Calculated properties

tin telluride (space group #186) by HSE06, on the structure from r²SCAN+rVV10 -> electronic permittivity in HSE06 16.62 [observed: SnTe (Fm-3m): electronic permittivity = 45]
Cs2LiCu5Se6 (space group P-4m2) by r²SCAN -> energy of formation -0.6 eV per atom
hafnium oxide Hf3O (space group #167) by r²SCAN -> density 13.36 g/cm³, energy above competing phases 6 meV/atom, cohesive energy 6.94 eV/atom, states at Fermi level 0.25 per eV per atom
SmLuO2(O2) (space group Cm), temperature: 300 by r²SCAN -> lattice thermal conductivity in its best direction at 300 K by the Boltzmann equation in r2SCAN 14.88 W/(m K), mean lattice thermal conductivity with one isotope of each element at 300 K by the Boltzmann equation in r2SCAN 13.62 W/(m K), share of the heat-carrying phonons' scattering that is by four-phonon collisions at 300 K by the Boltzmann equation in r2SCAN 4.1 %, free path beyond which half of the heat is carried at 300 K by the Boltzmann equation in r2SCAN 44.8 nm, lattice thermal conductivity along a at 300 K by the Boltzmann equation in r2SCAN 14.64 W/(m K), lattice thermal conductivity along b at 300 K by the Boltzmann equation in r2SCAN 13.71 W/(m K)
barium strontium silver oxide BaSrAg2O4 (space group #123) by r²SCAN, for the best-conducting or the mean polarisation -> photon energy at which transitions between bands give an ε2 of 1 for the best-conducting or the mean polarisation 1.80 eV, energy of the lowest plasmon for the best-conducting or the mean polarisation 2.38 eV
BONH2 (space group #14) by HSE06+D3 -> theoretical least direct gap 6.48 eV, density 1.71 g/cm³
strontium gallium carbide SrGaC3 (space group #191), spin-orbit: if heavy by r²SCAN -> phonon-limited resistivity at 300 K along the best direction in r2SCAN, with any correction for spin-orbit coupling 10.10 μΩ cm, ratio of the highest to the lowest resistivity by direction in r2SCAN, with any correction for spin-orbit coupling 7.82, phonon-limited resistivity at 77 K by Ziman's formula in r2SCAN, with any correction for spin-orbit coupling 2.25 μΩ cm, rise of the phonon-limited resistivity with temperature at 300 K in r2SCAN, with any correction for spin-orbit coupling 0.428 % per K, Drude lifetime of the electrons at 300 K in r2SCAN, with any correction for spin-orbit coupling 23.4 fs, plasma energy in r2SCAN, with any correction for spin-orbit coupling 3.83 eV
sodium silver indium sulfide NaAgIn2S4 (space group #74), (110) slab by r²SCAN -> ionization potential 5.3 eV
β-diniobium carbide by r²SCAN -> energy of formation -0.6 eV per atom [observed: Nb2C (phase not stated): formation enthalpy = -45.4 kcal/mol (298 K)]
Cs-Pb-Sn compound Cs4Pb3Sn (space group #218) by r²SCAN -> volume 51 Å³ per atom
half-Heusler MgNiBi (space group #216) by Meep, on r²SCAN+rVV10 -> contrast of the mask's dense lines 92.7 %, mask's difference in best focus between two pitches 12.2 nm
Sc-Ir-Al compound ScIrAl2 (space group #225) by a learned potential, on a structure that the potential relaxed and DFT didn't -> volume by a learned potential, on a structure that it relaxed and DFT didn't 15.18 Å³ per atom, formation energy by a learned potential, on a structure that it relaxed and DFT didn't -0.732 eV per atom, energy above rivals by a learned potential, on a structure that it relaxed and DFT didn't 201 meV per atom
CaHgO2 (space group C2/m) by DD-RSH-CAM with spin-orbit coupling -> theoretical excess of the least direct gap over the band gap by DD-RSH-CAM 0.67 eV
Cd3Te2S (space group Cc) by HSE -> complexity factor of the electrons in HSE06 0.9, electron mass in HSE06, in the lightest direction 0.12 mₑ, electron mass in HSE06, in the heaviest direction 0.12 mₑ, least vertical distance from the electrons' band to the next, near its edge, in HSE06 1.23 eV, assured complexity factor of the electrons in HSE06 0.9, assured density-of-states mass of the electrons in HSE06 0.12 mₑ
BeGaBO4 (space group R-3) by Boltzmann equation in r²SCAN -> share of the lattice thermal conductivity that is tunnelling between modes at 300 K by the Boltzmann equation in r2SCAN 4.58 %, ratio of the best direction's lattice thermal conductivity to the worst's at 300 K by the Boltzmann equation in r2SCAN 1.48, lattice thermal conductivity in its worst direction at 300 K by the Boltzmann equation in r2SCAN 11.35 W/(m K), mean width of the phonons, as a share of their frequency, at 300 K by the Boltzmann equation in r2SCAN 0.87 %, mean lattice thermal conductivity at 300 K by the Boltzmann equation in r2SCAN 13.18 W/(m K)
lithium zinc telluride Li2ZnTe2 (space group #43), carriers: both by HSE -> electron mass in HSE06, in the lightest direction 0.28 mₑ, electron mass in HSE06, in the heaviest direction 0.76 mₑ, assured density-of-states mass of the electrons in HSE06 0.49 mₑ, complexity factor of the electrons in HSE06 1.1, assured complexity factor of the electrons in HSE06 1.1, least vertical distance from the electrons' band to the next, near its edge, in HSE06 0.38 eV